When tetragonal AuRuTi4 (P4/mmm) (on the lattice of Zr4RuAu) is calculated with SCAN, the computed Eg is 0.00 eV.
We ran r2SCAN on tetragonal Ni5GeAs (P4/mmm) and found that its a-axis length is 3.632 Å, its length of lattice vector c is 6.326 Å, its crystallographic density Dx is 8.777 g/cc and its nearest-neighbor distance averaged over all atoms is 2.377 Å.
When triclinic MgCaO4 (P-1) (P-1 order with 58% unlike pairs) is calculated with TM (remark: doubtful: it includes the strain energy of another functional's geometry), the formation energy is -1.91 eV/atom.
When A15 V3Ge (+1.5% uniaxial strain along [110], other dimensions held) is calculated with BLYP, the DOS within ~0.2 eV of EF is 1.590 states/eV per atom.
We ran rev-vdW-DF2 on orthorhombic SnS (Imm2) (-2% uniaxial strain along [001]) and found that its maximum first-shell Sn–neighbour separation r_max is 2.908 Å and its average lateral strain is 0.634 %.
We ran BEEF-vdW on rhombohedral Sc2SeTe2 (R3m) (remark: doubtful: it includes the strain energy of another functional's geometry) and found that its formation energy is -1.32 eV/atom.
When NaGaCl3Br (Cm) (-2.4% uniaxial strain along [010]) is calculated with r2SCAN (remark: doubtful), the direction-averaged hole mass mh (harmonic mean) is 2.021 m₀.
We ran r2SCAN on cubic TbCs3F6 (Fm-3m) and found that its total magnetic moment per atom is 0.60 μ_B/atom.